Computed values

* BaCoP2O7 (space group P21/c): HSE06 theoretical band gap 4.88 eV
* Cs6SCl2 (space group Pnnm, #58): r2SCAN+rVV10 nearest neighbours (Cs–S) 3.36 Å, nearest neighbours (Cs–Cl) 3.48 Å
* TiNbCu2Sn4 (space group P4mm, #99): r2SCAN reflectance (450 nm) 53 %, reflectance (550 nm) 56 %, reflectance (633 nm) 57 %, reflectance (650 nm) 57 %
* SrMg2In6 (space group Immm, #71): r2SCAN width of hyperbolic range 0.00 eV, mean interband ε2 from 800 to 2500 nm 30
* Rb3CeY2Te6 (space group C2/m, #12): r2SCAN+rVV10 volume 37.8 Å³/atom
* La4SiAsSe2 (space group P2/m, #10): r2SCAN+rVV10 reflectance (450 nm) 31 %, reflectance (550 nm) 27 %, reflectance (633 nm) 27 %, reflectance (650 nm) 27 %
* Si6O7Cl10 (space group P21/m, #11): r2SCAN+rVV10 mean electron mass 0.54 m_e
* WPt2Ge3 (space group Pmc21, #26): r2SCAN reflectance (450 nm) 47 %, reflectance (550 nm) 48 %, reflectance (633 nm) 49 %, reflectance (650 nm) 49 %
* FeNpTiO6 (space group P42nm, #102): r2SCAN+U shifted to the HSE06 gap theoretical onset above band gap 0.04 eV, onset of direct absorption at 10 per μm 1.85 eV, efficiency of an ideal solar cell 0.5 μm thick by direct absorption 25.2 %
* Ca5Al2Bi6 (space group Pbam): r2SCAN+rVV10 shear modulus 23.4 GPa, Young's modulus 58.3 GPa, Poisson ratio 0.25, density 6.31 g/cm³, hydrostatic bulk modulus 38.1 GPa, universal anisotropy index 0.07
* BaSn5Te7 (space group Cmcm): r2SCAN+rVV10 volume 33.2 Å³/atom
* SrPd3Sn2 (space group P6/mmm): r2SCAN nearest neighbours (Pd–Sn) 2.71 Å, nearest neighbours (Sr–Sn) 3.46 Å
* CdSiO3 (space group C2/c, #15): r2SCAN nearest neighbours (Si–O) 1.60 Å, nearest neighbours (Cd–O) 2.15 Å
* RhAu2In2Bi2 (space group C2/m, #12): r2SCAN mean Bader charge (Rh) -0.62 e, mean Bader charge (Au) -0.71 e, mean Bader charge (In) 0.69 e, mean Bader charge (Bi) 0.33 e
* SrNiPdIn5 (space group Imm2, #44): r2SCAN states at the Fermi level per eV per atom of its element (Sr 4d) 0.25, states at the Fermi level per eV per atom of its element (Ni 3d) 0.38, states at the Fermi level per eV per atom of its element (Pd 4d) 0.14, states at the Fermi level per eV per atom of its element (In 5s) 0.041, states at the Fermi level per eV per atom of its element (In 5p) 0.24
* Ca3Co2Ge7 (space group Cmmm, #65): r2SCAN width of hyperbolic range 0.00 eV, mean interband ε2 from 800 to 2500 nm 39
* SrNi(PO4)2 (space group C2/m, #12): r2SCAN+U electrons per atom (filled shells, Ni 3d) 7.9, band centre from the valence band top (filled shells, Ni 3d) -4.20 eV, electrons per atom (filled shells, P 3p) 1.0, band centre from the valence band top (filled shells, P 3p) -5.06 eV, electrons per atom (filled shells, O 2p) 5.0, band centre from the valence band top (filled shells, O 2p) -2.95 eV
* Pb2OClF (space group Cmme, #67): HSE06 theoretical least direct gap 3.64 eV, theoretical band gap with spin-orbit coupling 3.39 eV, theoretical least direct gap with spin-orbit coupling 3.47 eV
* Ca3NiZn3 (space group C2/m, #12): r2SCAN reflectance (450 nm) 61 %, reflectance (550 nm) 65 %, reflectance (633 nm) 65 %, reflectance (650 nm) 66 %
* SrBiNpO6 (space group P-31c): r2SCAN quadrupole coupling size (O) 2.06 MHz, highest NQR line (O) 0.561 MHz
* La(OH)Se (space group P21/m, #11): r2SCAN mean Bader basin volume (La) 20.8 Å³, mean Bader basin volume (O) 16.2 Å³, mean Bader basin volume (H) 3.0 Å³, mean Bader basin volume (Se) 39.1 Å³
* Hf2MoZn (space group P4/mmm, #123): r2SCAN field gradient Vzz (Hf) 6.64 ×10²¹ V/m², field gradient's asymmetry (Hf) 0.00, quadrupole coupling size (Hf) 541 MHz, highest NQR line (Hf) 116 MHz, field gradient Vzz (Mo) 9.92 ×10²¹ V/m², field gradient's asymmetry (Mo) 0.00
* BaAg4Si2 (space group Cmmm, #65): r2SCAN resistivity times mean free path along worst axis 16.7 ×10⁻¹⁶ Ω m²
* PbFe2O(BO3)2 (space group R32, #155): HSE06 theoretical band gap 4.07 eV